{"formula": "bare cubic TaN(100), distorted", "case": "C atom (bonded to 3 H and Si; one of 3 alike) of intact adsorbed SiHMe3, coverage 0.65 per nm²", "xc": "RPBE ΔSCF on r2SCAN+rVV10 geometries", "remark": "its lab check passed, but had no case like this; the thin slab distorts; the surface is metastable, as it has a lower form; the slab is probably too thin, so it may be 0.4 eV off; at best metastable, as a reacted form is lower; the hole is probably overscreened in this small cell", "C 1s binding energy (referenced to the Fermi level, calibrated to one measured line) [eV]": 285.47}
{"formula": "β-Si3N4(0001) with 6.0 NH2 and 6.0 NH per nm²", "case": "C atom (in a molecule with no bond to the surface; bonded to H, 2 C and Ru; one of 8 alike) of intact adsorbed Ru(EtCp)2, coverage 0.67 per nm²", "xc": "HSE06 ΔSCF on r2SCAN+rVV10 geometries", "remark": "its lab check passed, but had no case like this", "binding energy Eb of the carbon 1s level with respect to the vacuum level of the surface without adsorbates (calibrated to one measured line) [eV]": 289.09}
{"formula": "bare AlN(10-10)", "case": "C atom (in C2H5; bonded to 3 H and C) of the adsorbed product of the step ZnEt2 → ZnEt* + Et*, coverage 1.08 per nm²", "xc": "r2SCAN ΔSCF on r2SCAN+rVV10 geometries", "remark": "its lab check passed, but had no case like this; the product may have lower forms", "binding energy Eb of the carbon 1s level with respect to the vacuum level of the surface without adsorbates (calibrated to one measured line) [eV]": 289.53}
{"formula": "hydroxyl-covered MgO(111) bearing 13.1 bridge-bonded OH per nm²", "case": "C atom (in C5H5MgO3; bonded to H and 2 C; C-C 1.36 to 1.50 Å) of the adsorbed product of the step O-Mg(C5H5)* + O3 → O-Mg(C5H5O3)* (earlier: MgCp2 binds at O-H and loses Cp as CpH), coverage 1.09 per nm²", "xc": "HSE06 ΔSCF on r2SCAN+rVV10 geometries", "remark": "its lab check passed, but had no case like this; the product may have lower forms", "binding energy Eb of the carbon 1s level with respect to the vacuum level of the surface without adsorbates (calibrated to one measured line) [eV]": 286.92}
{"formula": "TiSi₂(001) (Strukturbericht C54, clean surface)", "case": "C atom (bonded to 2 Si and 3 Ti of the surface) of reacted CF (split into C (on Si and Ti) and F (on Ti)), coverage 0.64 per nm²", "xc": "RPBE ΔSCF on r2SCAN+rVV10 geometries", "remark": "its lab check passed, but had no case like this; the thin slab distorts; the surface is metastable, as it has a lower form; other products may be lower", "C 1s binding energy (referenced to the Fermi level, calibrated to one measured line) [eV]": 282.72}
{"formula": "OH-terminated amorphous HfO₂ (6.7 OH nm⁻²)", "case": "C atom (in a molecule with no bond to the surface; bonded to 2 H and 2 C; one of 2 alike) of intact adsorbed Ru(EtCp)2, coverage 0.84 per nm²", "xc": "PBEsol ΔSCF on r2SCAN+rVV10 geometries", "remark": "its lab check passed, but had no case like this; one small patch, and a learned potential made the glass", "binding energy Eb of the carbon 1s level with respect to the vacuum level of the surface without adsorbates (calibrated to one measured line) [eV]": 289.66}
{"formula": "clean Cu(111) surface", "case": "C atom (in C5H4; bonded to 2 C, and to 2 Cu of the surface) of the adsorbed product of the step C5H5* → C5H4* + H* (earlier: Cp is adsorbed alone), coverage 1.14 per nm²", "xc": "PBEsol ΔSCF on r2SCAN+rVV10 geometries", "remark": "its lab check passed, but had no case like this; the product may have lower forms", "C 1s binding energy (referenced to the Fermi level, calibrated to one measured line) [eV]": 283.34}
{"formula": "hydroxylated anatase TiO2(001), with 4.7 terminal OH per nm²", "case": "C atom (bonded to 2 H and 2 C; one of 2 alike) of intact adsorbed trimethyl(pyrrolidino)silane, coverage 0.78 per nm²", "xc": "HSE06 ΔSCF on r2SCAN+rVV10 geometries", "remark": "its lab check passed, but had no case like this; the real surface's full reconstruction is left out; at best metastable, as a reacted form is lower", "binding energy Eb of the carbon 1s level with respect to the vacuum level of the surface without adsorbates (calibrated to one measured line) [eV]": 290.11}
{"formula": "(2×2)-O_hcp/Ru(0001) at θ_O = 0.25", "case": "C atom (bonded to 2 H, C and Zn; C-C 1.53 Å, C-Zn 1.97 Å) of intact adsorbed ZnEt2, coverage 0.57 per nm²", "xc": "PBEsol ΔSCF on r2SCAN+rVV10 geometries", "remark": "its lab check passed, but had no case like this; at best metastable, as a reacted form is lower", "C 1s binding energy (referenced to the Fermi level, calibrated to one measured line) [eV]": 283.17}
{"formula": "α-cristobalite SiO₂(101) slab with single (Q3) silanols at a coverage of 4.9 nm⁻²", "case": "C atom (in C12H31GaN3; bonded to 2 H, N and C; C-N 1.47 Å, C-C 1.52 Å; one of 4 alike) of reacted Ga(NEt2)3 (turned into C12H31GaN3 (with H from the slab, on O)), coverage 0.61 per nm²", "xc": "PBEsol ΔSCF on r2SCAN+rVV10 geometries", "remark": "its lab check passed, but had no case like this; other products may be lower", "binding energy Eb of the carbon 1s level with respect to the vacuum level of the surface without adsorbates (calibrated to one measured line) [eV]": 291.05}
{"formula": "amorphous Ta2O5 with 4.7 OH per nm²", "case": "C atom (in C8H19N2Ta; bonded to N and 3 C) of the adsorbed product of the step O-H* + O-Ta(NtBu)(NEt2)2* → (O)2Ta(NtBu)(NEt2)* + HNEt2 (earlier: Ta(NtBu)(NEt2)3 binds at O-H and loses NEt2 as HNEt2), coverage 0.79 per nm²", "xc": "r2SCAN ΔSCF on r2SCAN+rVV10 geometries", "remark": "its lab check passed, but had no case like this; one small patch, and a learned potential made the glass; the surface is metastable, as it has a lower form; the product may have lower forms", "binding energy Eb of the carbon 1s level with respect to the vacuum level of the surface without adsorbates (calibrated to one measured line) [eV]": 290.12}
{"formula": "α-Al₂O₃ (0001) (hydroxylated, bridging OH: 15.3 nm⁻²)", "case": "C atom (in a molecule with no bond to the surface; bonded to 2 O and C) of intact adsorbed EtCOOH, coverage 0.73 per nm²", "xc": "PBEsol ΔSCF on r2SCAN+rVV10 geometries", "remark": "less sure, as electrons probably drifted into a level that the hole pulls down", "binding energy Eb of the carbon 1s level with respect to the vacuum level of the surface without adsorbates (calibrated to one measured line) [eV]": 293.31}
{"formula": "fluorinated (111) surface of cubic bixbyite In₂O₃ with 3.4 bridging F atoms per nm²", "case": "C atom (in C5H7O2; bonded to H and 2 C) of reacted acetylacetone (enol) (split into C5H7O2 (on In) and H (on O)), coverage 0.56 per nm²", "xc": "HSE06 ΔSCF on r2SCAN+rVV10 geometries", "remark": "its lab check passed, but had no case like this; other products may be lower", "binding energy Eb of the carbon 1s level with respect to the vacuum level of the surface without adsorbates (calibrated to one measured line) [eV]": 289.55}
{"formula": "bare monoclinic ZrO2(-111)", "case": "C atom (bonded to 3 H and C; one of 6 alike) of intact adsorbed SiH2(NHtBu)2, coverage 0.75 per nm²", "xc": "HSE06 ΔSCF on r2SCAN+rVV10 geometries", "remark": "its lab check passed, but had no case like this", "binding energy Eb of the carbon 1s level with respect to the vacuum level of the surface without adsorbates (calibrated to one measured line) [eV]": 289.86}
{"formula": "GaN(10-10) surface with every topmost Ga capped by one NH₂ and every topmost N by one H", "case": "C atom (in C5H7O2, which has no bond to the surface; bonded to H and 2 C) of reacted acetylacetone (enol) (split into C5H7O2 (with no bond to the surface) and H (on N)), coverage 1.01 per nm²", "xc": "r2SCAN ΔSCF on r2SCAN+rVV10 geometries", "remark": "its lab check passed, but had no case like this; other products may be lower", "binding energy Eb of the carbon 1s level with respect to the vacuum level of the surface without adsorbates (calibrated to one measured line) [eV]": 288.05}
{"formula": "hydroxylated β-Ga₂O₃(010) surface with 5.8 terminal and 5.8 bridging OH groups per nm²", "case": "C atom (in C5H7O2; bonded to 3 H and C; 1.5 Å above the adsorbate-free surface's top heavy atom) of reacted acetylacetone (enol) (split into C5H7O2 (on Ga) and H (on O)), coverage 0.73 per nm²", "xc": "HSE06 ΔSCF on r2SCAN+rVV10 geometries", "remark": "its lab check passed, but had no case like this; other products may be lower", "binding energy Eb of the carbon 1s level with respect to the vacuum level of the surface without adsorbates (calibrated to one measured line) [eV]": 289.99}
{"formula": "pristine Cu₂O(111)", "case": "C atom (in C13H17HfO; bonded to 3 C and Hf; one of 2 alike) of reacted Hf(MeCp)2Me(OMe) (split into C13H17HfO (on O) and CH3 (on Cu)), coverage 0.81 per nm²", "xc": "r2SCAN ΔSCF on r2SCAN+rVV10 geometries", "remark": "its lab check passed, but had no case like this; another termination may be more stable; the surface is metastable, as it has a lower form; includes a rearrangement of the slab; other products may be lower; less sure, as electrons probably drifted into a level that the hole pulls down", "binding energy Eb of the carbon 1s level with respect to the vacuum level of the surface without adsorbates (calibrated to one measured line) [eV]": 290.07}
{"formula": "clean Ta(110) surface", "case": "C atom (in C5H5; bonded to H and 2 C, and to Ta of the surface) of the adsorbed product of the step RuCp2 → Ru(C5H5)* + C5H5*, coverage 0.81 per nm²", "xc": "RPBE ΔSCF on r2SCAN+rVV10 geometries", "remark": "its lab check passed, but had no case like this; the product may have lower forms", "C 1s binding energy (referenced to the Fermi level, calibrated to one measured line) [eV]": 283.90}
{"formula": "bare W(110)", "case": "C atom (bonded to H and 2 C, and to W of the surface; C-C 1.44 to 1.47 Å, C-surface W 2.19 Å; one of 2 alike) of intact adsorbed benzaldehyde, coverage 0.88 per nm²", "xc": "RPBE ΔSCF on r2SCAN+rVV10 geometries", "remark": "its lab check passed, but had no case like this", "C 1s binding energy (referenced to the Fermi level, calibrated to one measured line) [eV]": 283.92}
{"formula": "bare Pt(111)", "case": "C atom (in C2H5; bonded to 2 H and C, and to Pt of the surface) of the adsorbed product of the step ZnEt2 → ZnEt* + Et*, coverage 0.94 per nm²", "xc": "r2SCAN ΔSCF on r2SCAN+rVV10 geometries", "remark": "its lab check passed, but had no case like this; the program warned about the relaxation's electronic state; the product may have lower forms", "C 1s binding energy (referenced to the Fermi level, calibrated to one measured line) [eV]": 283.13}
{"formula": "pristine NiAl(110)", "case": "C atom (in a molecule with no bond to the surface; bonded to 3 H and N; C-N 1.45 Å; one of 2 alike) of intact adsorbed Ta(NMe2)5, coverage 1.08 per nm²", "xc": "r2SCAN ΔSCF on r2SCAN+rVV10 geometries", "remark": "its lab check passed, but had no case like this; the hole is probably overscreened in this small cell; a charge-transfer final state, so the main line may lie higher", "C 1s binding energy (referenced to the Fermi level, calibrated to one measured line) [eV]": 286.55}
{"formula": "hydroxylated wz-ZnO(0001) (5.6 μ-OH nm⁻²)", "case": "C atom (bonded to O, and to O and Zn of the surface) of intact adsorbed CO, coverage 0.92 per nm²", "xc": "HSE06 ΔSCF on r2SCAN+rVV10 geometries", "remark": "the slab has an unscreened polarization field; the slab's own field lowers the top's lines by roughly 0.2 eV against the substrate's; a bond of the surface opens", "binding energy Eb of the carbon 1s level with respect to the vacuum level of the surface without adsorbates (calibrated to one measured line) [eV]": 290.13}
{"formula": "clean Pd(111) surface", "case": "C atom (in CH3; bonded to 3 H, and to Pd of the surface; one of 2 alike) of reacted InMe3 (split into CH3In (on Pd) and 2 × CH3 (on Pd)), coverage 0.95 per nm²", "xc": "r2SCAN ΔSCF on r2SCAN+rVV10 geometries", "remark": "its lab check passed, but had no case like this; other products may be lower", "C 1s binding energy (referenced to the Fermi level, calibrated to one measured line) [eV]": 282.89}
{"formula": "bare Ge(100) slab with p(2×2) dimer buckling", "case": "C atom (bonded to 3 H and C; 2.1 Å above the adsorbate-free surface's top heavy atom; one of 2 alike) of intact adsorbed AlEt3, coverage 0.78 per nm²", "xc": "PBEsol ΔSCF on r2SCAN+rVV10 geometries", "remark": "its lab check passed, but had no case like this; at best metastable, as a reacted form is lower", "binding energy Eb of the carbon 1s level with respect to the vacuum level of the surface without adsorbates (calibrated to one measured line) [eV]": 288.90}
{"formula": "clean Co(0001) surface", "case": "C atom (bonded to H, 2 C and Ru; one of 5 alike) of intact adsorbed RuCp2, coverage 1.19 per nm²", "xc": "PBEsol ΔSCF on r2SCAN+rVV10 geometries", "remark": "its lab check passed, but had no case like this; partly dissociated, with a bond stretched by over 18%; at best metastable, as a reacted form is lower", "C 1s binding energy (referenced to the Fermi level, calibrated to one measured line) [eV]": 284.74}
{"formula": "bare 4H-SiC(11-20)", "case": "surface C atom (bonded to C and 3 Si; 0.1 Å above the adsorbate-free surface's top heavy atom) beside adsorbed atomic O, coverage 0.93 per nm²", "xc": "PBEsol ΔSCF on r2SCAN+rVV10 geometries", "remark": "a bond of the surface opens", "binding energy Eb of the carbon 1s level with respect to the vacuum level of the surface without adsorbates (calibrated to one measured line) [eV]": 289.71, "ΔEB(C 1s) relative to the substrate line [eV]": 1.61}
{"formula": "clean Rh(111) surface", "case": "C atom (bonded to 3 H and Pt; one of 2 alike) of intact adsorbed Pt(MeCp)Me3, coverage 1.01 per nm²", "xc": "RPBE ΔSCF on r2SCAN+rVV10 geometries", "remark": "its lab check passed, but had no case like this; partly dissociated, with a bond stretched by over 18%", "C 1s binding energy (referenced to the Fermi level, calibrated to one measured line) [eV]": 283.23}
{"formula": "pristine TiN(100)", "case": "C atom (in C11H10Co2O5; bonded to O and 2 Co) of the adsorbed product of the step CCTBA → CO* + C11H10Co2O5* (CCTBA dissociates at its Co-C bond), coverage 0.86 per nm²", "xc": "PBEsol ΔSCF on r2SCAN+rVV10 geometries", "remark": "its lab check passed, but had no case like this; the product may have lower forms", "C 1s binding energy (referenced to the Fermi level, calibrated to one measured line) [eV]": 286.07}
{"formula": "monoclinic HfO₂(001) slab confined between the (001) faces of two TaN electrodes", "case": "added C atom (bonded to 1 Ta at 1.95 Å and 3 Hf at 2.19 to 2.37 Å; 2.2 Å into the monoclinic HfO2(001) from the electrode's outer plane) at C on O's site (2.2 Å into the monoclinic HfO2(001) from the electrode's outer plane) in a stack", "xc": "PBEsol ΔSCF on r2SCAN geometries", "remark": "atoms' shifts narrowly missed their lab check; one small model of the interface; the stack has a lower, rebuilt form; the oxide's binding energies are probably too high", "C 1s BE (vs. EF, calibrated to one measured line) [eV]": 282.08}